First-principles data

When ordered Y₂Si₀.₅Ge₀.₅S in I-4m2, #119 is calculated with PBEsol, the room-temperature resistivity is 33 μΩ cm. When MgMnNi4Au2N2 in I4/mmm is calculated with PBEsol (remark: not the ground state), the excess enthalpy over a mechanical mixture of P4/mmm MgNi₂AuN and P4/mmm MnNi₂AuN is -33.07 meV per atom, the Poisson's ratio (Voigt–Reuss–Hill average) is 0.334, the vL (polycrystal) is 5.237 km/s, the aggregate shear-wave velocity VS is 2.618 km/s and the Debye temperature from elastic wave velocities is 387.4 K.